Within PET-MAD-S 1.6 (machine-learned potential), tetragonal SnSrP(100) [P4/nmm, No. 129] (d_slab = 6.5 Å) is found to have a surface energy of 0.8 J/m2.
Within DFT-PBE, the neutral Cu interstitial in cubic Ga4P3N [P-43m, No. 215] (32-atom simulation cell) is found to have a largest shift of a host atom of 0.148 Å.